- Y2Ga5 (space group C2/m): r2SCAN modulus of rigidity 57.5 GPa, Young's modulus E 140 GPa, ν 0.21, calculated density 6.22 g/cm^3, bulk modulus (K) 80.6 GPa, universal anisotropy 0.16
- AgIn₃Y (space group I4mm, No. 107): r2SCAN modulus of rigidity 28.2 GPa, Young's modulus E 74.5 GPa, ν 0.32, calculated density 7.40 g/cm^3, bulk modulus (K) 69.1 GPa, universal anisotropy 0.29
- CaTiMo(PO4)3 (space group R3c): r2SCAN+U modulus of rigidity 52.5 GPa, Young's modulus E 138 GPa, ν 0.32, calculated density 3.25 g/cm^3, bulk modulus (K) 126 GPa, universal anisotropy 0.07
- CrI₁₂Zr₆ (space group R3̄, No. 148): r2SCAN+rVV10 modulus of rigidity 16.2 GPa, Young's modulus E 38.9 GPa, ν 0.20, calculated density 5.46 g/cm^3, bulk modulus (K) 21.4 GPa, universal anisotropy 0.09
- CrS₃Si (space group R3̄, No. 148): r2SCAN+rVV10 modulus of rigidity 26.0 GPa, Young's modulus E 64.8 GPa, ν 0.25, calculated density 3.10 g/cm^3, bulk modulus (K) 32.0 GPa, universal anisotropy 6.6
- C₃N₄OZr₈ (space group R3̄m, No. 166): r2SCAN modulus of rigidity 164 GPa, Young's modulus E 401 GPa, ν 0.22, calculated density 6.98 g/cm^3, bulk modulus (K) 243 GPa, universal anisotropy 0.10
- C₁₈H₁₂AuS₁₂ (space group P1̄, No. 2): r2SCAN+rVV10 modulus of rigidity 11.1 GPa, Young's modulus E 28.0 GPa, ν 0.26, calculated density 2.48 g/cm^3, bulk modulus (K) 16.1 GPa, universal anisotropy 4.6
- Rb2KMoF6 (space group Fm-3m): r2SCAN+U modulus of rigidity 14.7 GPa, Young's modulus E 39.2 GPa, ν 0.33, calculated density 3.72 g/cm^3, bulk modulus (K) 39.4 GPa, universal anisotropy 5.6; vs observed: density = 3.92 g/cm³ (elpasolite, powder)
- SeTeZr (space group P3m1, No. 156): r2SCAN+rVV10 modulus of rigidity 21.0 GPa, Young's modulus E 51.2 GPa, ν 0.22, calculated density 5.81 g/cm^3, bulk modulus (K) 27.0 GPa, universal anisotropy 2.0
- K4Ge9O20 (space group I41/a): r2SCAN modulus of rigidity 35.6 GPa, Young's modulus E 89.1 GPa, ν 0.25, calculated density 4.00 g/cm^3, bulk modulus (K) 59.3 GPa, universal anisotropy 0.15
- Sr2PdHfO6 (space group P21/c): r2SCAN modulus of rigidity 85.9 GPa, Young's modulus E 221 GPa, ν 0.29, calculated density 7.20 g/cm^3, bulk modulus (K) 173 GPa, universal anisotropy 0.22
- Co₂PdTe₄ (space group Fd3̄m, No. 227): r2SCAN modulus of rigidity 30.7 GPa, Young's modulus E 82.6 GPa, ν 0.34, calculated density 7.81 g/cm^3, bulk modulus (K) 88.3 GPa, universal anisotropy 0.20
- TaFeCoAl (space group F-43m): r2SCAN modulus of rigidity 125 GPa, Young's modulus E 310 GPa, ν 0.24, calculated density 10.3 g/cm^3, bulk modulus (K) 195 GPa, universal anisotropy 0.11
- GeMn₃Nb₂ (space group R3̄m, No. 166): r2SCAN modulus of rigidity 106 GPa, Young's modulus E 249 GPa, ν 0.17, calculated density 7.95 g/cm^3, bulk modulus (K) 127 GPa, universal anisotropy 0.02
- CeRh₂ (space group Fd3̄m, No. 227): r2SCAN modulus of rigidity 50.5 GPa, Young's modulus E 136 GPa, ν 0.35, calculated density 10.6 g/cm^3, bulk modulus (K) 146 GPa, universal anisotropy 0.85; vs observed: bulk modulus = 70 GPa (MgCu2 type)
- Cr2Ti3Nb(PO4)6 (space group P1): r2SCAN+U modulus of rigidity 50.1 GPa, Young's modulus E 133 GPa, ν 0.33, calculated density 3.30 g/cm^3, bulk modulus (K) 126 GPa, universal anisotropy 0.22